Simulation summary

Within PBE, Li2TaNbO6 (C2) is found to have a CBM effective mass of 1.82 m₀. TiMoRu3Co3 (P4mm) was studied in LDA, where its DOS near E_F (about ±0.2 eV) equals 1.170 states/eV per atom.